[DFT-r2SCAN] Hf3Ti3N5 (C2/m), (101) surface: work function = 2.57 eV
[DFT-r2SCAN] ZrPdTe (P4/nmm, #129), (001) surface plane: work function = 4.68 eV
[DFT-r2SCAN] TaRu4Al3 (P4/mmm), (112) surface: work function = 4.74 eV
[DFT-r2SCAN] Ru2LaAsN (Cmcm, #63), (112) surface plane: work function = 3.54 eV
[DFT-r2SCAN] Ga3PtNi2 (P212121, #19), (110) surface plane, non-spin-polarized: work function = 4.75 eV
[DFT-r2SCAN] ZrSc2N3 (I4/mmm, #139), (110) surface plane: work function = 2.12 eV
[DFT-r2SCAN] NaPt3AgB (P6/mmm), (0001) surface: work function = 3.74 eV
[r2SCAN+rVV10] Ti16N17 (P-6m2, #187), (0001) surface plane: work function = 6.91 eV
[DFT-PBEsol] perovskite-type Rh3YB, (221) surface plane: work function = 4.23 eV
[DFT-r2SCAN] Pt2Pd2Co (P2/m, #10), (201) surface plane: work function = 5.17 eV
[DFT-r2SCAN] AlCoSi (F-43m, #216), (110) surface plane, non-spin-polarized: work function = 4.67 eV
[DFT-r2SCAN] GaFe2 (I4/mmm, #139), (211) surface plane: work function = 4.21 eV
[DFT-r2SCAN] Ti3Cu3O8 (R-3m, #166), (0001) surface plane: work function = 4.72 eV
[r2SCAN+rVV10] SnNb2Ta (P4/nmm, #129), (001) surface plane: work function = 4.36 eV
[DFT-r2SCAN] B19 IrW (Pmma, #51), (100) surface plane: work function = 4.99 eV
[DFT-r2SCAN] GaRuSc2 (Fm-3m, #225), (111) surface plane: work function = 3.67 eV
[DFT-r2SCAN] Tc2MoB (Cmcm, #63), (112) surface plane: work function = 4.85 eV
[DFT-r2SCAN] Hf5Si3 (P63/mcm), (10-11) surface: work function = 3.63 eV
[DFT-r2SCAN] Tc4Ti4Si7 (I4/mmm, #139), (211) surface plane: work function = 4.55 eV
[DFT-r2SCAN] Ir2FeMg (Fm-3m, #225), (210) surface plane: work function = 4.19 eV
[DFT-r2SCAN] Co2PaSi2 (I4/mmm, #139), (105) surface plane: work function = 3.85 eV
[DFT-r2SCAN] Ru2AgBa3O9 (P63/mmc, #194), (0001) surface plane: work function = 3.92 eV
[DFT-r2SCAN] LiCu3 (Pm-3m), (221) surface: work function = 3.85 eV
[DFT-PBEsol] Ti5ScN3 (C2/m, #12), (100) surface plane: work function = 3.17 eV
[DFT-r2SCAN] AuThH (Cmcm, #63), (011) surface plane: work function = 3.08 eV
[DFT-r2SCAN] In3Ni2Sr (P6/mmm, #191), (20-21) surface plane, non-spin-polarized: work function = 3.93 eV
[DFT-r2SCAN] Ti2ScN2 (Immm, #71), (011) surface plane: work function = 3.71 eV
[r2SCAN+U+rVV10] Cu3O4 (P-1, #2), (011) surface plane: work function = 5.96 eV
[DFT-r2SCAN] ZrW2 (Fd-3m), (311) surface: work function = 3.93 eV
[DFT-PBEsol] Ni2Li3 (R-3m, #166), (10-11) surface plane: work function = 2.74 eV
[DFT-r2SCAN] NbV3Re4 (I4/mmm), (116) surface: work function = 4.43 eV
[r2SCAN+rVV10] PtRuAs (Fm-3m, #225), (100) surface plane: work function = 4.92 eV